Calculated properties

Task: estimate the DFT-r2SCAN result for ScHf3Ga12 [P4mm].
Answer: field gradient Vzz (Sc) 0.62 ×10²¹ V/m², field gradient's asymmetry (Sc) 0.00, quadrupole coupling size (Sc) 3.30 MHz and highest NQR line (Sc) 0.707 MHz

Q: What does r2SCAN+rVV10 give for BaSrNiGa [R3m]?
A: The field gradient Vzz (Ga) is 6.68 ×10²¹ V/m², the field gradient's asymmetry (Ga) is 0.00, the quadrupole coupling size (Ga) is 27.6 MHz and the highest NQR line (Ga) is 13.8 MHz.